Simulation summary

Calculations on TlSbF₄ (space group P2₁/c) with r2SCAN yield a mean Bader charge (Tl) of 0.90 e, a mean Bader charge (Sb) of 2.23 e and a mean Bader charge (F) of -0.78 e.
Calculations on Hg₄Ra (space group I4/mmm) with r2SCAN yield a mean Bader charge (Ra) of 1.38 e and a mean Bader charge (Hg) of -0.34 e.